Calculated properties

According to r²SCAN, In at the Rh Σ11 (113) symmetric tilt GB with [1-10] tilt axis (fcc) (substituting for Rh 2.3 Å from the boundary plane, one solute atom per 0.84 nm²) (remark: this method missed its lab check) has an energy change on moving the solute from a substitutional site in bulk Rh to the segregation site of 0.01 eV.